| formula | theory | remark | reaction energy (electronic) [eV] | reaction Gibbs energy at 200 °C with all gaseous species at partial pressures of 1 bar [eV] | reaction Gibbs energy at 300 °C with all gaseous species at partial pressures of 1 bar [eV] | reaction Gibbs energy at 400 °C with all gaseous species at partial pressures of 1 bar [eV] |
|---|---|---|---|---|---|---|
| deposition of TaSi2(s) from TaBr5(g) and 9/2 SiH3CH3(g), releasing 5/2 SiBr2(g), 27/4 H2(g) and 9/2 CH3(g) | RPBE//rev-vdW-DF2 | this method missed its lab check, putting depositions too far uphill | 11.24 | 5.26 | 4.19 | 3.11 |
| the reaction 1/2 [CoCl2]2(g) + H2(g) → Co(s) + 2 HCl(g) | RPBE//rev-vdW-DF2 | this method missed its lab check, putting depositions too far uphill | -0.40 | -0.59 | -0.63 | -0.67 |
| reaction Ta(CH3O)5(g) + 3 Al(CH3)3(g) → Al3Ta(s) + 3/2 CH3OH(g) + 7/2 CO(g) + 9 CH4(g) | optB88-vdW//rev-vdW-DF2 | this method missed its lab check, putting depositions too far uphill | 2.70 | -3.04 | -4.15 | -5.23 |
| reaction 3 MoBr4(g) + 1/2 Si2Cl6(g) + 15/2 H2(g) → Mo3Si(s) + 12 HBr(g) + 3 HCl(g) | r2SCAN+rVV10//rev-vdW-DF2 | this method missed its lab check, putting depositions too far uphill | 4.59 | 1.93 | 1.40 | 0.90 |